Compound; Space group; Method; Result
Fe2LiRbO4; #190; r2SCAN+U; "density 3.51 g/cm³; energy above competing phases 23 meV/atom"
Cu2ZrO5; C2/m; r2SCAN; volume 12.4 Å³/atom